Simulation summary

ordered CdTe₀.₅Se₀.₅ (space group No. 115), -1.2% biaxial strain parallel to (110) by r2SCAN -> orientationally averaged effective hole mass (harmonic average) 0.217 m_0, E(ε) − E(0) 1.221 meV/atom, mean in-plane stress (negative in compression) -0.512 GPa
C, sheet by PBEsol (remark: doubtful) -> E_vac − EF 4.31 eV
Ga3InAs4 (space group P-43m) by PBEsol -> Voigt–Reuss–Hill shear modulus 36.64 GPa, Hill-averaged Young's modulus 92.05 GPa, stiffness matrix element C11 96.91 GPa, stiffness matrix element C12 45.99 GPa, stiffness matrix element C44 46.76 GPa, ν_VRH 0.256
K4Cl3Br (space group R-3m), +1% biaxial strain in the (0001) plane by PBEsol -> wavenumber of the lowest-lying optical phonon at the Brillouin zone centre (negative if imaginary) 50.60 1/cm, ε∞ (isotropic average) 2.438
CdAlS2Cl (space group P2/m) by MACE-MPA-0 (machine-learned potential) (remark: without LO-TO splitting) -> maximum zone-center phonon frequency (no LO-TO splitting) 422 1/cm
Fe1 Nb1 P1 (space group No. 216) by PET-OMat-S (machine-learned potential) -> E_form -0.67 eV/atom
C1 Si2 (space group No. 164), uniaxially strained by +0.75% along [112̄0] by MACE-MPA-0 (machine-learned potential) -> E(ε) − E(0) 0.306 meV/atom, applied uniaxial stress (σ > 0 for tension) 0.934 GPa
GaInAsBi (space group P3m1) by LDA (remark: without LO-TO splitting) -> maximum zone-center phonon frequency (no LO-TO splitting) 240 1/cm
MgCdSTe (space group P3m1), +3% biaxial strain in the (0001) plane, other dimensions held by PW91 (remark: without LO-TO splitting) -> maximum zone-center phonon frequency (no LO-TO splitting) 314 1/cm
B1 Mn1 O3 Rb1 (space group No. 198) by PBE+U -> E_form -2.42 eV/atom
Mg3 P2 (space group No. 224), -0.75% biaxial strain parallel to (111) by HSE06@PBE -> calculated Eg (direct) 1.871 eV [lab value: unstrained Mg3 P2 (Ia-3): band gap = 1.6 eV (approximate value)]
Li3 Pb1 (space group No. 225), at the lattice parameters of Li₃Ge by PBEsol -> wavenumber of the lowest-lying optical phonon at the Brillouin zone centre (negative if imaginary) 270.7 1/cm
Cr1 Mo1 N5 Ti3 (space group No. 107), at the lattice parameters of CrTi₃ZrN₅ by PBEsol -> electronic DOS in a window of about ±0.2 eV centered on the Fermi energy 0.460 states/eV per atom, spin polarization around the Fermi energy -5.67 %, maximum local spin moment 2.015 Bohr magnetons
Ge3Si (space group R3m), -2.4% biaxial strain in the (11-20) plane by PBE -> wavenumber of the lowest-lying optical phonon at the Brillouin zone centre (negative if imaginary) 62.54 1/cm
Ge1 Pd1 Pt1 Si1 (space group No. 6) by PBE -> electronic DOS in a window of about ±0.2 eV centered on the Fermi energy 0.268 states/eV per atom
ordered GaSe₀.₅S₀.₅ (space group No. 187) by PBE+D3(BJ) -> mean atomic volume 23.2 Å³/atom